First-principles data

Cl substituting for Ti at the coincidence interface of C54 TiSi2(001) with N-terminated TiN(111), lowest-energy site, 1 solute per 1.38 nm², 7:19 surface-cell match, 4.2° rotation, TiN strained -3.1% and -3.6%, a < b < c setting by r²SCAN (remark: an idealized interface, with no sites tried inside the TiN) → nearest Si neighbour distance from the Cl solute 2.16 Å, nearest N neighbour distance from the Cl solute 2.84 Å, q_Bader of the Cl solute -0.86 e, Voronoi volume of the Cl solute 17.5 Å3
lead at the [1-10] tilt Σ3 (112) symmetric coincidence-site-lattice grain boundary in BCC Mo, solute coverage of one atom per 0.73 nm² by r²SCAN (remark: not checked against measurements) → segregation energy to the free surface, referenced to a substitutional solute in bulk Mo, most favourable site on either fracture surface (negative favours segregation) -3.78 eV